Simulation summary

crystal  space group  system  theory  remark  result
double perovskite Ba2ScTaO6  -  W atom occupying a Ta lattice site (W_Ta), under the most favorable growth conditions for the defect  r²SCAN with HSE06 band edges  further charges may be stable  defect formation energy at the valence band maximum (q = +1) -3.42 eV; defect formation energy at the valence band maximum (q = 0) 0.43 eV; defect formation energy at the valence band maximum (q = -1) 4.58 eV; defect formation energy at the valence band maximum (q = -2) 8.94 eV; defect formation energy at the valence band maximum (q = -3) 14.44 eV
rhombohedral LAO  R-3c, no. 167  N atom occupying an O lattice site (N_O), under the most favorable growth conditions for the defect  r²SCAN with HSE06 band edges  further charges may be stable  defect formation energy at the valence band maximum (q = +2) -0.30 eV; defect formation energy at the valence band maximum (q = +1) 0.79 eV
cubic indium germanate  -  native O interstitial (O_i), under the most favorable growth conditions for the defect  r²SCAN with HSE06 band edges  further charges may be stable  defect formation energy at the valence band maximum (q = +2) 1.05 eV
SrCaSe2  P4/nmm, no. 129  native Sr interstitial (Sr_i), under the most favorable growth conditions for the defect  r²SCAN+rVV10 with HSE06 band edges  further charges may be stable  defect formation energy at the valence band maximum (q = +2) -1.75 eV; defect formation energy at the valence band maximum (q = +1) 1.14 eV
MgHg3S4  P-43m  Mn on Mg's site, in the growth that favours it most  r²SCAN+rVV10 with HSE06 band edges  -  defect formation energy at the valence band maximum (q = +3) -0.37 eV; defect formation energy at the valence band maximum (q = +2) -0.45 eV; defect formation energy at the valence band maximum (q = +1) -0.36 eV; defect formation energy at the valence band maximum (q = 0) -0.07 eV
SrAl2GeO6  C2/c, no. 15  Al-on-Ge antisite defect (Al_Ge), under the most favorable growth conditions for the defect  r²SCAN with HSE06 band edges  further charges may be stable  defect formation energy at the valence band maximum (q = 0) 1.44 eV; defect formation energy at the valence band maximum (q = -1) 3.59 eV
Ba3Hf2O7  I4/mmm, no. 139  vacancy on the Hf sublattice (V_Hf), under the most favorable growth conditions for the defect  r²SCAN with HSE06 band edges  -  defect formation energy at the valence band maximum (q = +2) 3.44 eV
AgSnO(PO4)  C2/c, no. 15  Al atom occupying a Sn lattice site (Al_Sn), Δμ from equilibrium with the host's decomposition products  r²SCAN with HSE06 band edges  further charges may be stable  defect formation energy at the valence band maximum (q = 0) 0.81 eV
Ba3Sr3Sb2N2  P63/mmc  O on N's site, in the growth that favours it most  r²SCAN+rVV10 with HSE06 band edges  further charges may be stable  defect formation energy at the valence band maximum (q = +1) -0.91 eV; defect formation energy at the valence band maximum (q = 0) 0.43 eV
monoclinic zirconium dioxide  P2_1/c, no. 14  Co atom occupying a Zr lattice site (Co_Zr), under the most favorable growth conditions for the defect  r²SCAN with HSE06 band edges  -  defect formation energy at the valence band maximum (q = +3) 0.35 eV; defect formation energy at the valence band maximum (q = +2) 0.77 eV; defect formation energy at the valence band maximum (q = +1) 1.65 eV
hexagonal lanthana  P-3m1, no. 164  native O interstitial (O_i), under the most favorable growth conditions for the defect  r²SCAN with HSE06 band edges  -  defect formation energy at the valence band maximum (q = +2) 0.60 eV
Y2OS2  P2_1/c, no. 14  S-on-O antisite defect (S_O), under the most favorable growth conditions for the defect  r²SCAN with HSE06 band edges  -  defect formation energy at the valence band maximum (q = +2) 0.18 eV; defect formation energy at the valence band maximum (q = 0) 1.58 eV
Sr2GaNbO6  I4/m, no. 87  W atom occupying a Nb lattice site (W_Nb), under the most favorable growth conditions for the defect  r²SCAN with HSE06 band edges  further charges may be stable  defect formation energy at the valence band maximum (q = +1) -3.36 eV; defect formation energy at the valence band maximum (q = 0) 0.69 eV; defect formation energy at the valence band maximum (q = -1) 5.15 eV; defect formation energy at the valence band maximum (q = -2) 10.21 eV
Rh2O3(II)-type gallium(III) oxide  -  Cl atom occupying an O lattice site (Cl_O), Wyckoff 8d, x = 0.15, y = 0.39, z = 0.4, optimal growth conditions for forming this defect  r²SCAN with HSE06 band edges  further charges may be stable  defect formation energy at the valence band maximum (q = +1) -0.46 eV
Mg6ZrO8  Fm-3m, no. 225  Nb atom occupying a Zr lattice site (Nb_Zr), under the most favorable growth conditions for the defect  r²SCAN with HSE06 band edges  The perfect crystal gains by a distortion that a defect or a carrier set off in another calculation, so it is probably unstable at 0 K, and these numbers are for the undistorted form  defect formation energy at the valence band maximum (q = +1) -4.52 eV; defect formation energy at the valence band maximum (q = 0) -0.02 eV; defect formation energy at the valence band maximum (q = -1) 5.52 eV; defect formation energy at the valence band maximum (q = -2) 11.86 eV
Cs3LiTi7O16  P1  Nb on Ti's site, site 1a at 0.28 0.4 0.37, in the growth that favours it most  r²SCAN with HSE06 band edges  -  defect formation energy at the valence band maximum (q = +1) -3.54 eV; defect formation energy at the valence band maximum (q = 0) 0.28 eV; defect formation energy at the valence band maximum (q = -1) 4.64 eV
GaAlSb2  R3m, no. 160  native Al interstitial (Al_i), under the most favorable growth conditions for the defect  r²SCAN+rVV10 with HSE06 band edges  further charges may be stable  defect formation energy at the valence band maximum (q = +1) 1.06 eV; defect formation energy at the valence band maximum (q = 0) 2.10 eV
lithium niobate-type magnesium metatitanate  -  native Ti interstitial (Ti_i), under the most favorable growth conditions for the defect  r²SCAN with HSE06 band edges  further charges may be stable  defect formation energy at the valence band maximum (q = +4) -13.09 eV
Ag2GaAlO4  P-3m1, no. 164  Al-on-Ga antisite defect (Al_Ga), Δμ from equilibrium with the host's decomposition products  r²SCAN with HSE06 band edges  -  defect formation energy at the valence band maximum (q = 0) -0.04 eV
SrLaInO4  Pca2_1, no. 29  Mg atom occupying an In lattice site (Mg_In), under the most favorable growth conditions for the defect  r²SCAN with HSE06 band edges  further charges may be stable  defect formation energy at the valence band maximum (q = 0) 1.19 eV
Hf3ZrO8  P-1, no. 2  Nb atom occupying a Zr lattice site (Nb_Zr), under the most favorable growth conditions for the defect  r²SCAN with HSE06 band edges  -  defect formation energy at the valence band maximum (q = +1) -3.41 eV; defect formation energy at the valence band maximum (q = 0) 0.44 eV; defect formation energy at the valence band maximum (q = -1) 4.89 eV
BaNdGaO4  P2_12_12_1, no. 19  Nd-on-Ba antisite defect (Nd_Ba), under the most favorable growth conditions for the defect  r²SCAN with HSE06 band edges  further charges may be stable  defect formation energy at the valence band maximum (q = +1) -2.58 eV; defect formation energy at the valence band maximum (q = -1) 6.30 eV
CsHoCdTe3  Cmcm  Mn on Ho's site, in the growth that favours it most  r²SCAN+rVV10 with HSE06 band edges  -  defect formation energy at the valence band maximum (q = +1) 0.89 eV; defect formation energy at the valence band maximum (q = 0) 0.74 eV; defect formation energy at the valence band maximum (q = -1) 1.32 eV
tetragonal lead monoxide  -  La atom occupying a Pb lattice site (La_Pb), under the most favorable growth conditions for the defect  r²SCAN+rVV10 with HSE06 band edges  further charges may be stable  defect formation energy at the valence band maximum (q = +1) 0.24 eV
monoclinic CaGe2O5  -  Mn atom occupying a Ge lattice site (Mn_Ge), 4e position (0, 0.69, 0.25), grown under conditions most conducive to this defect  r²SCAN with HSE06 band edges  -  defect formation energy at the valence band maximum (q = +1) -0.78 eV; defect formation energy at the valence band maximum (q = 0) 1.55 eV; defect formation energy at the valence band maximum (q = -1) 4.48 eV; defect formation energy at the valence band maximum (q = -2) 8.44 eV
anatase titania  -  F in an interstitial position (F_i), under the most favorable growth conditions for the defect  r²SCAN with HSE06 band edges  -  defect formation energy at the valence band maximum (q = +3) -0.98 eV; defect formation energy at the valence band maximum (q = +2) -0.65 eV; defect formation energy at the valence band maximum (q = +1) 0.13 eV
BaSi4O9  P-6c2  interstitial Ba, in the growth that favours it most  r²SCAN with HSE06 band edges  further charges may be stable  defect formation energy at the valence band maximum (q = +1) 0.64 eV
ScVO2(SeO3)2  P2_1/c, no. 14  Si atom occupying a vanadium lattice site (Si_V), under the most favorable growth conditions for the defect  r²SCAN with HSE06 band edges  -  defect formation energy at the valence band maximum (q = 0) 3.05 eV; defect formation energy at the valence band maximum (q = -1) 4.99 eV
zinc-blende aluminum nitride  -  vanadium atom occupying an Al lattice site, under the most favorable growth conditions for the defect  r²SCAN with HSE06 band edges  -  defect formation energy at the valence band maximum (q = +1) -1.19 eV
CaZrV2O8  I-4m2, no. 119  Nb atom occupying a Zr lattice site (Nb_Zr), under the most favorable growth conditions for the defect  r²SCAN with HSE06 band edges  -  defect formation energy at the valence band maximum (q = +1) -1.98 eV; defect formation energy at the valence band maximum (q = 0) 1.26 eV; defect formation energy at the valence band maximum (q = -1) 5.24 eV
gamma-BiBO  -  native B interstitial (B_i), under the most favorable growth conditions for the defect  r²SCAN with HSE06 band edges  further charges may be stable  defect formation energy at the valence band maximum (q = +2) -1.59 eV; defect formation energy at the valence band maximum (q = +1) 1.42 eV
Zr3O3N2  Cm, no. 8  Nb atom occupying a Zr lattice site (Nb_Zr), at (0.67, 0, 0.19) on Wyckoff site 2a, growth optimized to form this defect  r²SCAN with HSE06 band edges  -  defect formation energy at the valence band maximum (q = +1) -1.51 eV; defect formation energy at the valence band maximum (q = 0) 1.58 eV; defect formation energy at the valence band maximum (q = -1) 5.22 eV; defect formation energy at the valence band maximum (q = -2) 9.13 eV; defect formation energy at the valence band maximum (q = -3) 12.76 eV